According to PBEsol, GaMn2Pd8 (C2/m) (remark: not the ground state) has a DOS near EF (about ±0.4 eV) of 0.717 states/eV per atom, an electron spin polarization in an energy window around EF of 10.89 % and a largest single-site spin moment (m_max) of 3.800 Bohr magnetons.
According to PBEsol, AlGaIn2Se4 (P1) (+1.6% biaxial strain parallel to (010)) has an average electron effective mass of 0.18 m₀.
According to HSE06+D3, C3S2 (Cmce) (+4.5% shear strain between [100] and [010]) has a computed band gap of 2.86 eV.
According to HSE06@PBE, AsGaIn2P2 (Imm2) has a computed band gap of 1.01 eV.